DFT results

Within DFT-r2SCAN, lanthanum orthoantimonate (LaSbO₄) (I4₁/a) is found to have an atomic volume of 14.3 Å3/atom.

A neutral Ni vacancy (VNi) in AuNi₄Ti (F4̄3m) (24-site supercell) was studied in DFT-HSE06, where its D(E) averaged from about 0.4 eV below to about 0.4 eV above E_F equals 0.486 states/eV per atom.